Simulation summary

Crystal & Space group & Functional & Result \\
\hline
Si$_5$Sn$_3$Y$_4$ & C2, monoclinic & hybrid DFT (HSE06) & average volume per atom 22.9 Å^3/atom \\
CdSe$_3$SnZn & Imm2, orthorhombic & PET-OMAD-S (machine-learned potential) & formation energy -0.41 eV atom⁻¹ \\
Ta5W3 & P4/mmm & EAM (force field) & average volume per atom 17.1 Å^3/atom \\
V5Mn3 & P4/mmm & DFT (PBEsol) & average volume per atom 11.8 Å^3/atom \\